interstitial molecular O2 in amorphous indium zinc oxide (In:Zn = 5:1) by DD-PBE0 (remark: a learned potential made the glass; not checked against measurements, and a related check on crystals missed) → std. dev. of the (0/-2) CTL over sites bordering voids 0.19 eV, std. dev. of the (0/-1) CTL over sites bordering voids 0.26 eV, std. dev. of the (-1/-2) CTL over sites bordering voids 0.27 eV
(O2)_i in amorphous In–Ga–Zn–O (In:Ga:Zn = 10:1:1) by HSE06 (remark: a learned potential made the glass; not checked against measurements, and a related check on crystals missed) → std. dev. of the (0/-2) CTL over sites bordering voids 0.18 eV, std. dev. of the (0/-1) CTL over sites bordering voids 0.18 eV, std. dev. of the (-1/-2) CTL over sites bordering voids 0.33 eV
(O2)_i in amorphous In–Ga–Zn–O (In:Ga:Zn = 1:1:2) by HSE06 (relaxed in HSE06) (remark: a learned potential made the glass; not checked against measurements, and a related check on crystals missed) → std. dev. of the (0/-2) CTL over sites bordering voids 0.25 eV, std. dev. of the (0/-1) CTL over sites bordering voids 0.24 eV, std. dev. of the (-1/-2) CTL over sites bordering voids 0.38 eV
an interstitial O2 molecule in amorphous In-Ga-Zn oxide (In:Ga:Zn = 4:1:1) by HISS (remark: a learned potential made the glass; not checked against measurements, and a related check on crystals missed) → std. dev. of the (0/-2) CTL over sites bordering voids 0.22 eV, std. dev. of the (0/-1) CTL over sites bordering voids 0.25 eV, std. dev. of the (-1/-2) CTL over sites bordering voids 0.33 eV
interstitial molecular O2 in amorphous indium gallium oxide (In:Ga = 1:2) by DD-PBE0 (remark: a learned potential made the glass; not checked against measurements, and a related check on crystals missed) → std. dev. of the (0/-2) CTL over sites bordering voids 0.21 eV, std. dev. of the (0/-1) CTL over sites bordering voids 0.35 eV, std. dev. of the (-1/-2) CTL over sites bordering voids 0.18 eV
interstitial O2 in a-In2O3 by HSE06 (remark: a learned potential made the glass; not checked against measurements, and a related check on crystals missed) → std. dev. of the (0/-2) CTL over sites bordering voids 0.28 eV, std. dev. of the (0/-1) CTL over sites bordering voids 0.48 eV, std. dev. of the (-1/-2) CTL over sites bordering voids 0.23 eV
an interstitial O2 molecule in amorphous In-Zn oxide (In:Zn = 2:1) by HISS (remark: a learned potential made the glass; not checked against measurements, and a related check on crystals missed) → std. dev. of the (0/-2) CTL over sites bordering voids 0.26 eV, std. dev. of the (0/-1) CTL over sites bordering voids 0.35 eV, std. dev. of the (-1/-2) CTL over sites bordering voids 0.40 eV
(O2)_i in amorphous In–Ga–Zn–O (In:Ga:Zn = 1:1:4) by HSE06 (relaxed in HSE06) (remark: a learned potential made the glass; not checked against measurements, and a related check on crystals missed) → std. dev. of the (0/-2) CTL over sites bordering voids 0.12 eV, std. dev. of the (0/-1) CTL over sites bordering voids 0.15 eV, std. dev. of the (-1/-2) CTL over sites bordering voids 0.23 eV
an interstitial O2 molecule in amorphous Ga-Zn oxide (Ga:Zn = 1:5) by r2SCAN (remark: a learned potential made the glass; not checked against measurements, and a related check on crystals missed) → std. dev. of the (0/-2) CTL over sites bordering voids 0.18 eV, std. dev. of the (0/-1) CTL over sites bordering voids 0.19 eV, std. dev. of the (-1/-2) CTL over sites bordering voids 0.23 eV
interstitial molecular O2 in amorphous indium zinc oxide (In:Zn = 1:3) by r2SCAN (remark: a learned potential made the glass; not checked against measurements, and a related check on crystals missed) → std. dev. of the (0/-2) CTL over sites bordering voids 0.16 eV, std. dev. of the (0/-1) CTL over sites bordering voids 0.31 eV, std. dev. of the (-1/-2) CTL over sites bordering voids 0.14 eV